Computed values

formula  theory  result
CH2N adsorbed on Ni(111)  rev-vdW-DF2  d(C_ads–Ni_surf), shortest 2.10 Å; d(N_ads–Ni_surf), shortest 1.84 Å; d_max(C-H) within the adsorbate 1.10 Å; C-N bond length of the adsorbed species 1.34 Å
Al/Ni-terminated NiAl(110) with adsorbed CH3C(CH)NC(CH3)N  rev-vdW-DF2  d(C_ads–Ni_surf), shortest 1.98 Å; d(C_ads–Al_surf), shortest 2.21 Å; d(N_ads–Al_surf), shortest 1.88 Å; d(N_ads–Ni_surf), shortest 1.95 Å; largest C-C bond length inside the adsorbate 1.51 Å; d_max(C-N) within the adsorbate 1.39 Å